Compound; Space group; Method; Smallest commensurate supercell area on ZnO(0001) with strain ≤ 2% [Å²]
tetragonal Cs2MnCl5; P4/mmm; r2SCAN+U+rVV10; 48